Computed values

At the HSE06 ΔSCF level, a Si atom (bonded to 4 Si at 2.35 to 2.56 Å; 3.5 Å from the defect's centre; 7.6 Å into the Si from the interface) at a Si vacancy (charge 0; 7.7 Å into the Si from the interface) in a stack of compressively strained SiO₂/Si(001) (1.5% biaxial) (remark: atoms' shifts narrowly missed their lab check; one small model of the interface; the frozen core made Si's shifts 12% too large in test molecules) shows a change in the same atom's Si 2p binding energy on introducing the defect of 0.20 eV.
According to r²SCAN, a Ge dangling bond (backed by two Ge and one O) with added H near the interface of GeO2 on Ge(001) (0.8 Å into the Ge from interface 1) (remark: one site in one model; a lower structure may be missing; not checked against measurements) has a H binding energy for a Fermi level at the top of the Ge valence band, measured from interstitial H lying 6.3 Å into the Ge (positive means bound) of 2.02 eV, a binding energy relative to interstitial H at a depth of 6.3 Å in the Ge (positive if bound) with the Fermi level at Ge midgap of 2.07 eV and a binding energy relative to interstitial H at a depth of 6.3 Å in the Ge (positive if bound) with the Fermi level at the Ge conduction band minimum of 1.87 eV.
At the HSE06 on r2SCAN geometries level, an O atom (bonded to 1 In and 4 Zn; 3.12 Å from the defect) at interstitial H (charge -1; as H on metal; nearest metals Zn at 1.6 Å, Zn at 1.7 Å, In at 2.8 Å, Zn at 2.8 Å and Zn at 3.3 Å) in indium zinc oxide (amorphous, 1 In per 2 Zn) (remark: such values missed their lab check; a learned potential made the glass; usually not the lowest form at this charge) shows a nuclear quadrupole coupling constant C_Q of ¹⁷O of 2.85 MHz.
According to r²SCAN, an O atom (neighbours In at 2.17 Å (which has 6 O), In at 2.19 Å (6 O), In at 2.35 Å (6 O), In at 2.40 Å (5 O); 3.86 Å from the defect) at an O vacancy (charge 0; the missing O was bonded to 4 In; nearest metals In at 1.8 Å, In at 2.0 Å, In at 2.4 Å, In at 2.7 Å and In at 3.6 Å) in amorphous indium gallium zinc oxide with an atomic ratio of In:Ga:Zn = 4:1:1 (remark: such values missed their lab check; a learned potential made the glass; it may ionize in a larger cell) has a nuclear quadrupole coupling constant C_Q of ¹⁷O of 2.19 MHz and an EFG asymmetry parameter η of 0.80.